Computed values

* Zn2SeTe in R3m, +1.5% biaxial strain in the (0001) plane, other dimensions held: GGA-PBEsol average nearest-neighbor distance ⟨dNN⟩ 2.511 Å, shortest Te nearest-neighbour distance 2.606 Å, maximum first-shell Te–neighbour separation r_max 2.641 Å